PbZnSSe (P4/mmm, no. 123) was studied in SCAN, where its density of states N(E) averaged over approximately E$_{F}$ ± 0.2 eV equals 0.186 states/eV per atom and its mean Fermi velocity ⟨v$_{F}$⟩ equals 7.234 10⁵ m/s.
Within rev-vdW-DF2, CoV$_{2}$Se$_{4}$ (cobalt vanadium selenide) (C2/m, no. 12) (ε = +2% along [100], all other strain components zero) is found to have a density of states N(E) averaged over approximately E$_{F}$ ± 0.2 eV of 0.796 states/eV per atom.
Fe$_{2}$S$_{3}$ (iron(III) sulfide) (R$\bar{3}$c, no. 167) (uniaxial strain ∥ [0001]: -1.5%) was studied in PBEsol (remark: doubtful), where its density of states N(E) averaged over approximately E$_{F}$ ± 0.2 eV equals 0.320 states/eV per atom.
LuAuGe (lutetium gold germanide) (P6$_{3}$mc, no. 186) (uniaxial strain ∥ [0001]: -0.5%) was studied in optB88-vdW (remark: doubtful), where its density of states N(E) averaged over approximately E$_{F}$ ± 0.2 eV equals 0.152 states/eV per atom.
Within PBE, BaCaZrNbO$_{6}$ (F$\bar{4}$3m, no. 216) (constrained to the BaSrZrNbO$_{6}$ lattice) is found to have a density of states N(E) averaged over approximately E$_{F}$ ± 0.2 eV of 0.206 states/eV per atom.
Within PBEsol, γ′-Pt$_{3}$Al (ε = +3% along [110], all other strain components zero) is found to have a density of states N(E) averaged over approximately E$_{F}$ ± 0.2 eV of 0.682 states/eV per atom, a mean Fermi velocity ⟨v$_{F}$⟩ of 3.775 10⁵ m/s, a strain energy of 13.90 meV per atom and a uniaxial stress (tension positive) of 10.42 GPa.
Within PBE, B$_{2}$NAs (R3m, no. 160) (constrained to the B$_{2}$NP lattice) is found to have a density of states N(E) averaged over approximately E$_{F}$ ± 0.2 eV of 0.068 states/eV per atom.
Within PBEsol, Pd (Fm-3m) is found to have a density of states N(E) averaged over approximately E$_{F}$ ± 0.2 eV of 2.122 states/eV per atom, a mean Fermi velocity ⟨v$_{F}$⟩ of 2.970 10⁵ m/s, a Hill shear modulus of 53.87 GPa, a Young's modulus (Voigt–Reuss–Hill average) of 148.6 GPa, a stiffness matrix element C11 of 246.9 GPa and a stiffness matrix element C12 of 184.7 GPa. As measured, it has a shear modulus of 43 GPa (polycrystal), a Young's modulus of 112 GPa (in tension), a C11 of 227.1 GPa (fcc, 298 K) and a C12 of 176.1 GPa (0 K, adiabatic).
NiAl$_{3}$ (nickel trialuminide) (R$\bar{3}$m, no. 166) was studied in rev-vdW-DF2, where its density of states N(E) averaged over approximately E$_{F}$ ± 0.2 eV equals 0.311 states/eV per atom and its mean Fermi velocity ⟨v$_{F}$⟩ equals 6.914 10⁵ m/s.
fluorite hafnium dihydride (Fm$\bar{3}$m, no. 225) was studied in PBEsol, where its density of states N(E) averaged over approximately E$_{F}$ ± 0.2 eV equals 0.403 states/eV per atom and its mean Fermi velocity ⟨v$_{F}$⟩ equals 2.859 10⁵ m/s.
Within PBE, Fe$_{7}$Ni intermetallic (Im$\bar{3}$m, no. 229) is found to have a density of states N(E) averaged over approximately E$_{F}$ ± 0.2 eV of 0.971 states/eV per atom, a DOS spin polarization near E$_{F}$ of -21.59 % and a maximum local spin moment of 2.566 μB.
Within PBEsol, RuVO$_{4}$ (ruthenium vanadium oxide) (Cmmm, no. 65) (+0.5% equibiaxial strain in (001)) is found to have a density of states N(E) averaged over approximately E$_{F}$ ± 0.2 eV of 0.561 states/eV per atom, a strain energy of 0.593 meV per atom and an avg. in-plane stress (+ = tension) of 2.343 GPa.
Within LAK, CoNiSi$_{4}$ (cobalt nickel silicide) (P4/mmm, no. 123) is found to have a density of states N(E) averaged over approximately E$_{F}$ ± 0.2 eV of 0.177 states/eV per atom.
Within PBE, PtNiCu2 (C2/m) is found to have a density of states N(E) averaged over approximately E$_{F}$ ± 0.2 eV of 0.606 states/eV per atom and a mean Fermi velocity ⟨v$_{F}$⟩ of 4.615 10⁵ m/s.
Within rSCAN, Ge$_{2}$SbGaTe$_{5}$ (P3m1, no. 156) (+1.6% equibiaxial strain in (0001)) (remark: doubtful) is found to have a density of states N(E) averaged over approximately E$_{F}$ ± 0.2 eV of 0.190 states/eV per atom.
Within PBE+D3(BJ), B2 lithium auride (+1.5% [001]/[110] shear strain) is found to have a density of states N(E) averaged over approximately E$_{F}$ ± 0.2 eV of 0.265 states/eV per atom, a strain energy of 0.564 meV per atom and a shearing stress of 0.818 GPa.